Calculated properties

a shorted capacitor of polar (Pca21) Hf0.5Zr0.5O2 (111) between Rh(111) electrodes, 6 cation planes thick, ordered alloy, fcc Rh strained to fit the film, abrupt single-domain model, polarization counted from cubic fluorite, with 1/2 H added for each outermost cation at its top interface, polarized toward the top interface, at the interface that the polarization points toward by r2SCAN+rVV10 (remark: not checked against measurements) → greatest height of the film's O beyond its outermost cations 0.81 Å